Within r²SCAN, orthorhombic AuScSnSeS2 (Cmcm, No. 63) is found to have an E(VB) − E(VB−1) of 0.15 eV. Within r²SCAN, orthorhombic intermetallic InGa2 (Imma, No. 74) is found to have a Ga 4p orbital occupancy per atom of 2.0 and a DOS-weighted average of E − EF over occupied Ga 4p states of -3.73 eV. monoclinic Ca4LuO(BO3)3 (Cm, No. 8) was studied in r²SCAN, where its O 2p orbital occupancy per atom equals 5.1 and its O 2p-band center vs. VBM (occupied states) equals -2.28 eV. Within r²SCAN, tetragonal LaPtCuSi2 (lanthanum platinum copper silicide) (I-4m2, No. 119) is found to have an imaginary part of the interband dielectric function at 3 eV of 9.9 and an imaginary part of the interband dielectric function at 5 eV of 9.1. Within r²SCAN, Cs2V3MoF12 (R-3m) is found to have a mean atomic spin moment of vanadium including its induced spin density of 2.66 μ_B and a mean atomic spin moment of molybdenum including its induced spin density of 3 μ_B. langasite-type Ba3Ga2Ge4O14 was studied in r²SCAN, where its valence-band hole effective mass within the ab plane equals 6.4 m_0 and its hole effective mass along c equals 8.6 m_0. Within r2SCAN+rVV10, 3R-Ta2CS2 (R-3m, No. 166) is found to have a S-site Vzz of -1.69 ×10²¹ V/m², an asymmetry parameter of the electric field gradient at S of 0.00, a size of the S NMR quadrupolar coupling CQ of 2.83 MHz and a maximum sulfur nuclear quadrupole resonance (NQR) frequency of 1.42 MHz. Within r²SCAN, trigonal intermetallic Mg3Pd2Zn2Ga4 (P-3m1, No. 164) is found to have a formation enthalpy of -0.32 eV/atom. Within HSE06, Y2CO (C2/c) is found to have a theoretical Eg of 0.18 eV. Ni3Al (P63/mmc) was studied in r²SCAN, where its unscreened free-carrier plasma energy ħω_p equals 2.85 eV, its energy of the lowest plasmon mode equals 17.02 eV, its LSPR quality factor −ε′/ε″ (λ = 633 nm) equals 0.55, its total solar absorptance of an opaque surface equals 33 %, its daylight transmission at 10 nm thickness equals 23 % and its average interband contribution to Im(ε) in the 800–2500 nm range equals 59. Within r2SCAN+rVV10, K2Sc2USe6 (C2/m) is found to have a m*h,b of 3.4 m_0 and a hole effective mass along [100] of 3.6 m_0. Within r²SCAN, monoclinic FrAg(NO3)2 (C2/m, No. 12) is found to have a r2SCAN band gap without spin-orbit coupling of 3.10 eV.